Calculated properties

With r2SCAN, we obtain for Tm₈Rh₅C₁₂ (thulium rhodium carbide) [No. 12] a formation energy from the elements of -0.55 eV per atom. With r2SCAN, we obtain for Hf₆Ni₂N (hafnium nickel nitride) [No. 12] a formation energy from the elements of -0.70 eV per atom. With r2SCAN, we obtain for Sc3Ag2Al4 [C2/m] a formation energy from the elements of -0.43 eV per atom. With r2SCAN+rVV10, we obtain for BaAc₂I₈ (barium actinium iodide) [No. 12] a formation energy from the elements of -1.85 eV per atom. Calculations on SrMgAuSi2 [I-4m2] with r2SCAN yield a formation energy from the elements of -0.52 eV per atom. Calculations on La₆MgCo₂ intermetallic [No. 12] with r2SCAN yield a formation energy from the elements of -0.01 eV per atom. With r2SCAN+rVV10, we obtain for Ga₂BiSb (gallium bismuth antimonide) [No. 122] a formation energy from the elements of -0.10 eV per atom. Calculations on Li₈BaAg₄ intermetallic [No. 139] with r2SCAN yield a formation energy from the elements of -0.13 eV per atom.